Calculated properties

band alignment (HSE06, as a correction to r2SCAN+rVV10) run on (0 0 1)-oriented Mo3 S16 Se8 W5 surface in #5, against: water (remark: the crystal distorts in a learned potential) finished: margin for making hydrogen at pH 7 by HSE06 = 0.22 eV, margin for making oxygen at pH 7 by HSE06 = 0.33 eV, limiting margin for splitting neutral water by HSE06 at the most stable face = 0.22 eV
band alignment (HSE06, as a correction to r2SCAN+rVV10) run on (1 1 0)-oriented Al1 Li1 Mg2 Te4 surface in #121, against: water (remark: about 0.4 eV more on a face of like energy) finished: margin for making hydrogen at pH 7 by HSE06 = 1.08 eV
band alignment (HSE06, as a correction to r2SCAN+rVV10) run on (0001)-oriented Mo2 S12 Se2 W1 surface in #149, against: water finished: margin for making hydrogen at pH 7 by HSE06 = 0.20 eV, margin for making oxygen at pH 7 by HSE06 = 0.87 eV, limiting margin for splitting neutral water by HSE06 at the most stable face = 0.20 eV
band alignment (HSE06, as a correction to r2SCAN) run on Na2LiYIn2S6 in C2/m, (131) surface, against: water finished: margin for making hydrogen at pH 7 by HSE06 = 1.04 eV, margin for making oxygen at pH 7 by HSE06 = 0.81 eV, limiting margin for splitting neutral water by HSE06 = 0.81 eV
band alignment (HSE06, as a correction to r2SCAN+rVV10) run on (11-20)-oriented Be1 C2 Mg1 Si1 surface in #156, against: water (remark: a learned potential puts a cut that couldn't be used 0.66 J/m² lower) finished: margin for making hydrogen at pH 7 by HSE06 = 1.52 eV, margin for making oxygen at pH 7 by HSE06 = -0.55 eV, limiting margin for splitting neutral water by HSE06 at the most stable face = -0.55 eV
band alignment (HSE06, as a correction to r2SCAN+rVV10) run on Cu2CdSiSe2S2 in C2, (100) surface finished: margin for making hydrogen at pH 7 by HSE06 = 0.49 eV, margin for making oxygen at pH 7 by HSE06 = 0.18 eV, limiting margin for splitting neutral water by HSE06 at the most stable face = 0.18 eV
band alignment (HSE06, as a correction to r2SCAN+rVV10) run on (0 1 0)-oriented Cd1 Ge1 Li1 Na1 S4 surface in #7, against: water finished: margin for making hydrogen at pH 7 by HSE06 = 1.39 eV, margin for making oxygen at pH 7 by HSE06 = 0.75 eV, limiting margin for splitting neutral water by HSE06 at the most stable face = 0.75 eV
band alignment (HSE06, as a correction to r2SCAN+rVV10) run on (1 0 0)-oriented Li2 Se2 Si1 Te1 surface in #36, atoms: as cut, against: water finished: margin for making hydrogen at pH 7 by HSE06 = 1.69 eV, margin for making oxygen at pH 7 by HSE06 = -0.09 eV, limiting margin for splitting neutral water by HSE06 = -0.09 eV